Computed values

[harmonic transition-state theory on rev-vdW-DF2] conversion of adsorbed N₂H₄ and adsorbed bromine into adsorbed NH₂NH and adsorbed HBr on Mo(321) (remark: this method missed its lab check on barriers; a lower path, on which other bonds change too, may exist): log10 of the forward rate constant in s⁻¹ at 200 °C, per site at unit coverages = -6.6, log10 of the forward rate constant in s⁻¹ at 300 °C, per site at unit coverages = -3.1, log10 of the forward rate constant in s⁻¹ at 400 °C, per site at unit coverages = -0.7, log10(k_rev/s⁻¹) at 300 °C, per site at unit coverages = 9.6
[harmonic transition-state theory on rev-vdW-DF2] the reaction CCCCC* → CCC* + C2* on Ir(111) (remark: this method missed its lab check on barriers): log10(kf/s⁻¹) at 200 °C = -4.6, log10(kf/s⁻¹) at 300 °C = -1.6, log10(kf/s⁻¹) at 400 °C = 0.5, log10(k_rev/s⁻¹) at 300 °C, per site at unit coverages = 1.7
[harmonic transition-state theory on RPBE//rev-vdW-DF2] reaction Ru(EtCp)2* → Ru(cyclo[C(CHCH3)CHCHCHCH])(EtCp)* + H* on Ru(10-11) (remark: the reactant is unbound in this method, so this means little): log10(kf/s⁻¹) at 200 °C = 7.2, log10(kf/s⁻¹) at 300 °C = 8.2, log10(kf/s⁻¹) at 400 °C = 8.9
[harmonic transition-state theory on optB88-vdW//rev-vdW-DF2] breakdown of CCHCHCO already adsorbed on rhodium (211) into CHCHC* and CO* (remark: the same calculation in rev-vdW-DF2 missed its lab check on barriers): log10(kf/s⁻¹) at 200 °C = 11.4, log10(kf/s⁻¹) at 300 °C = 11.8, log10(kf/s⁻¹) at 400 °C = 12.2, log10(k_rev/s⁻¹) at 300 °C, per site at unit coverages = 1.4
[harmonic transition-state theory on rev-vdW-DF2] MoBr₄* + H* -> MoBr₃* + HBr* step on the Si-terminated Mo₃Si(110) slab (remark: this method missed its lab check on barriers; probably too high; only an estimate, as no saddle converged): log10 of the forward rate constant in s⁻¹ at 200 °C, per site at unit coverages = 2.4, log10 of the forward rate constant in s⁻¹ at 300 °C, per site at unit coverages = 4.7, log10 of the forward rate constant in s⁻¹ at 400 °C, per site at unit coverages = 6.3, log10(k_rev/s⁻¹) at 300 °C, per site at unit coverages = 6.6
[harmonic transition-state theory on optB88-vdW//rev-vdW-DF2] reaction Al(CH3CH(CH2)CH3)(Cp)* → Al(CH3CH(CH2)CH3)* + (Cp)* on Al-terminated γ-TiAl(110) (remark: the same calculation in rev-vdW-DF2 missed its lab check on barriers; no saddle, as the path falls straight to the products): log10(kf/s⁻¹) at 200 °C = 11.3, log10(kf/s⁻¹) at 300 °C = 11.5, log10(kf/s⁻¹) at 400 °C = 11.6, log10(k_rev/s⁻¹) at 300 °C, per site at unit coverages = 8.6
[harmonic transition-state theory on rev-vdW-DF2] surface reaction Ni(CH₂CHCH₂)(CH₂CHCH)_ads → Ni(CH₂CHCH₂)_ads + CH₂CHCH_ads at the Ni/Si-terminated (111) surface of NiSi (remark: this method missed its lab check on barriers): log10(kf/s⁻¹) at 200 °C = 12.2, log10(kf/s⁻¹) at 300 °C = 12.2, log10(kf/s⁻¹) at 400 °C = 12.3, log10(k_rev/s⁻¹) at 300 °C, per site at unit coverages = 7.8
[harmonic transition-state theory on rev-vdW-DF2] reaction TiCp2* → Ti(Cp)* + (Cp)* on Si-terminated C54-TiSi2(111) (remark: this method missed its lab check on barriers; DFT didn't follow the whole path): log10(kf/s⁻¹) at 200 °C = 4.1, log10(kf/s⁻¹) at 300 °C = 5.6, log10(kf/s⁻¹) at 400 °C = 6.6